Simulation summary

According to DFT-PBEsol, Ba₂Ca₂Ag₃AuBi₄ (#8) has a density of 8.304 g/cm3, a nearest-neighbor distance averaged over all atoms of 3.013 Å, a lattice parameter a of 18.70 Å, a unit-cell parameter b of 4.821 Å, a unit cell dimension c of 8.425 Å and a ∠(a, c) of the conventional cell of 115.7 degrees.
According to DFT-r2SCAN, Na2Li2CaP2 (R-3m) has a density of 1.970 g/cm3, a nearest-neighbor distance averaged over all atoms of 2.729 Å, a lattice parameter a of 4.390 Å, a unit cell dimension c of 24.53 Å and an average distance from the Ca site to its 14 nearest neighbors of 3.122 Å.
According to DFT-r2SCAN, ordered CdS₀.₇₅Se₀.₂₅ (#8) has a density of 4.944 g/cm3, a nearest-neighbor distance averaged over all atoms of 2.559 Å, a lattice parameter a of 15.51 Å, a unit-cell parameter b of 4.208 Å, a unit cell dimension c of 7.284 Å and a ∠(a, c) of the conventional cell of 118.0 degrees.
According to DFT-r2SCAN, CaMgAg₄Se₈ (#82) has a density of 5.705 g/cm3, a nearest-neighbor distance averaged over all atoms of 2.561 Å, a lattice parameter a of 7.266 Å, a unit cell dimension c of 12.43 Å, an average bond length from Ca to its 8 closest atoms of 3.055 Å and an average bond length from Mg to its 8 closest atoms of 2.905 Å.
According to DFT-r2SCAN, CaBeGe (#216) has a density of 3.201 g/cm3, a nearest-neighbor distance averaged over all atoms of 2.737 Å, a lattice parameter a of 6.321 Å and an average distance from the Be site to its 4 nearest neighbors of 2.737 Å.
At the DFT-r2SCAN level, Ag4SiGeS6 (Cm) shows a density of 4.623 g/cm3, a nearest-neighbor distance averaged over all atoms of 2.284 Å, a lattice parameter a of 7.106 Å, a unit-cell parameter b of 11.62 Å, a unit cell dimension c of 7.109 Å and a ∠(a, c) of the conventional cell of 117.5 degrees.
At the DFT-r2SCAN level, Na3GaP2O8 (C2/m) shows a density of 3.532 g/cm3, a nearest-neighbor distance averaged over all atoms of 1.720 Å, a lattice parameter a of 8.367 Å, a unit-cell parameter b of 5.284 Å, a unit cell dimension c of 6.990 Å and a ∠(a, c) of the conventional cell of 90.63 degrees.
At the DFT-r2SCAN level, Al₂InP₃ (#156) shows a density of 3.274 g/cm3, a nearest-neighbor distance averaged over all atoms of 2.391 Å, a lattice parameter a of 3.967 Å, a unit cell dimension c of 9.741 Å and an average distance from the In site to its 4 nearest neighbors of 2.506 Å.